{"formula": "(Sc, Mo) co-doped monoclinic HfO2 (P21/c) with 6.25% Sc and 3.12% Mo on the cation sites", "case": "zero external stress, random alloy modelled by one Hf29Sc2MoO64 SQS", "xc": "r2SCAN+rVV10", "Z*(Sc), mean [e]": 3.96, "Z*(Hf), mean [e]": 5.17, "Z*(Mo), mean [e]": 6.24, "Z*(O), mean [e]": -2.56}
{"formula": "Mg-substituted polar orthorhombic Hf0.75Zr0.25O2 with Mg on 6.25% of cation sites and 3.12% of the O sites vacant to compensate it", "case": "unstressed, one Hf23Zr7Mg2O62 special quasi-random structure, single-domain, long axis labelled 1, positive 3 along the polarization relative to the fluorite parent phase", "xc": "GGA-PBEsol", "remark": "not checked against measurements", "piezoelectric coefficient d33 [pm/V]": -1.1, "piezoelectric coefficient d31 [pm/V]": -1.0, "piezoelectric coefficient d32 [pm/V]": -2.1, "piezoelectric coefficient d15 [pm/V]": -0.1, "piezoelectric coefficient d24 [pm/V]": 9.2, "piezoelectric strain coefficient d33,f of a laterally clamped film, along c [pm/V]": -2.13}
{"formula": "β-Ga2O3 (010) surface without adsorbates", "case": "surface Ga atom (bonded to 5 O; 1.7 Å below the adsorbate-free surface's top heavy atom) beside reacted ZnEt2 (split into C2H5Zn (on Ga and O) and C2H5 (on Ga)), adsorbed at an areal density of 0.73/nm²", "xc": "r2SCAN ΔSCF on r2SCAN+rVV10 geometries", "remark": "its lab check passed, but had no case like this; the surface is metastable, as it has a lower form; its calibration, in a metal, may not carry over; other products may be lower", "Ga 2p3/2 binding energy (referenced to the vacuum level of the adsorbate-free surface, calibrated to one measured line) [eV]": 1123.54}
{"formula": "α-Al2O3(0001) bearing 15.3 bridging OH per nm² (hydroxylated)", "case": "reaction O-H* + Al(acac)3 → O-Al(acac)2* + Hacac (first ligand exchange), 1.37 nm² supercell", "xc": "HSE06-D3(BJ)//r2SCAN+rVV10", "computed energy gap of the unreacted thin slab including surface states [eV]": 5.60, "vacuum-referenced highest occupied level of the unreacted slab [eV]": -6.36, "vacuum-referenced LUMO level of the slab prior to the reaction [eV]": -0.76}
{"formula": "surface reaction SiH4* + F* ⟶ SiH3* + HF* over Si-terminated NbSi2(10-12) with 16.3 nm⁻² of preadsorbed F", "case": "surface cell area 1.53 nm²", "xc": "RPBE//rev-vdW-DF2", "remark": "not checked against measurements; the surface itself rearranges; it may split as it lands; the layer rearranges into a higher form than its reference, and a lower one may exist; the layer has a lower arrangement that the search missed; may include a further rebuilding of the surface", "Δ_rE for separately adsorbed species [eV]": 1.54}
{"formula": "oxygen interstitial near the heterointerface of an amorphous HfO2 film on amorphous In3GaZn2O8", "case": "in a-In3GaZn2O8, 4.3 Å from interface 2, bonded to 2 In + 2 Zn for q = +2 and 3 In + 1 Zn for q = -2", "xc": "TASK", "remark": "one site in one model; the glass itself may hold the carrier; includes a wider rearrangement of the stack; the defect moves or rebonds away from this site; not converged with the cell's size; the same calculation in HSE06 missed its lab check", "+1/-2 trap level above the valence band edge of amorphous In3GaZn2O8 [eV]": 0.40}
{"formula": "[Sc(H3SiO4)(OH)(H2O)4]⁺ dissolved in water", "case": "octahedral, singlet, ligand bound by 1 O, protonated at O ×3; ligand, in any protonation state: silicate", "xc": "B3LYP-D4/C-PCM with no outer waters", "remark": "a structure keeps a stray imaginary mode", "bond length between Sc and the ligand O atom [Å]": 1.985, "bond distance between scandium and the hydroxyl oxygen [Å]": 1.944, "shortest Sc–OH2 bond length [Å]": 2.205, "longest Sc–water bond distance [Å]": 2.262}
{"formula": "amorphous Ga-Zn-O with Ga:Zn = 1:5", "case": "O atom (bonded to 1 Ga and 3 Zn; 2.72 Å from the defect) at an O vacancy (charge 0; the missing O was bonded to 4 Zn; nearest metals Zn at 1.6 Å, Zn at 1.7 Å, Zn at 1.9 Å, Zn at 2.4 Å and Zn at 3.1 Å)", "xc": "r²SCAN", "remark": "not checked against measurements; a learned potential made the glass; with the core hole its sign may differ", "ΔE_B(O 1s, initial state) with respect to the pristine-film O average [eV]": 0.16, "O 1s binding energy shift without final-state effects, relative to the same atom in the absence of the defect [eV]": 0.21}
{"formula": "monoclinic HfO2", "sg": "P21/c", "case": "Sc on Hf's site next to a vacancy of O, charge +2, spin 1/2, on the O site with 3 Hf at a mean 2.08 Å, about C1 symmetry, nucleus: Hf with 7 O at 2.04 to 2.31 Å, 2.31 Å from the atom with the most spin", "xc": "HSE", "Voronoi spin population of the atom [electrons]": -0.010, "atomic d spin population ρ_d (PAW sphere) [electrons]": -0.009}
{"formula": "reaction Rh(MeCp)(chd)* + O* → Rh(cyclo[C(CH2)CHCHCHCH])(chd)* + OH* on Rh(111)", "case": "chd: 1,3-cyclohexadiene", "xc": "harmonic transition-state theory on rev-vdW-DF2", "remark": "this method missed its lab check on barriers; an adsorbate's ring lies on the surface, and has nearly left its metal", "log10 of the reverse rate constant in s⁻¹ at 300 °C, per site at unit coverages": -11.8}
{"formula": "gallium(III) nitride", "case": "Zn–Zn defect pair (Zn_Ga–Zn_Ga), -1 charge state, S = 1/2, symmetry close to Cs", "xc": "DD-PBE0 on HSE06 geometries", "spin population summed over all Ga atoms [electrons]": -0.01, "spin population summed over all N atoms [electrons]": 0.94, "spin population summed over all Zn atoms [electrons]": 0.08}
{"formula": "aqueous [VO(C4H4O6)(H2O)3]", "case": "distorted octahedral, doublet, ligand bound by 1 alcohol O and 1 carboxyl O, protonated at alcohol O and carboxyl O; ligand, in any protonation state: L-tartrate", "xc": "B3LYP-D4/C-PCM with no outer waters", "interatomic distance between V and the ligand's alcohol O [Å]": 1.906, "bond distance between the vanadium centre and the carboxyl O donor atom [Å]": 1.970, "vanadium–oxo bond distance [Å]": 1.598, "shortest V–OH2 bond length [Å]": 2.112, "longest V–water bond distance [Å]": 2.331}